First-principles data

When Mg$_{2}$GeS$_{4}$ in I$\bar{4}$2m, No. 121 is calculated with r2SCAN+rVV10, the hole eff. mass (directional harmonic avg.) is 1.569 m0.
When Li$_{2}$BeBr$_{4}$ in I$\bar{4}$2m, No. 121 is calculated with PBEsol (remark: doubtful), the hole eff. mass (directional harmonic avg.) is 2.322 m0.
We ran r2SCAN on PbLi$_{2}$GeTe$_{4}$ in I$\bar{4}$2m, No. 121 and found that its hole eff. mass (directional harmonic avg.) is 0.440 m0.
We ran r2SCAN on AlInCu$_{2}$O$_{4}$ in C2/m, No. 12 (remark: doubtful) and found that its hole eff. mass (directional harmonic avg.) is 3.222 m0.